Computed values

antipolar orthorhombic (Pbca) Hf0.5Zr0.5O2 with Mg on 3.12% of the cation sites and W on 3.12% of the cation sites (stress-free, one quasi-random Hf15Zr15MgWO64 cell) was studied in HSE06 on r2SCAN+rVV10 geometries (remark: not checked against measurements), where its relative energy with respect to the ferroelectric Pca2_1 phase equals -9.0 meV per formula unit.